Q: What does r²SCAN on r²SCAN+rVV10 geometries give for a surface Cu atom (bonded to H and 9 Cu; 0.1 Å above the adsorbate-free surface's top heavy atom; one of 3 alike) beside the adsorbed product of the step Et* → CH2=CH2* + H* (earlier: Et is adsorbed alone) on clean Cu(111) (adsorbate coverage of 1.14 per nm²) (remark: the product may have lower forms)?
A: The ground-state q<sub>Bader</sub>(Cu) is 0.07 e and the Bader atomic charge q(Cu) in the core-hole final state, hole charge counted is 0.55 e.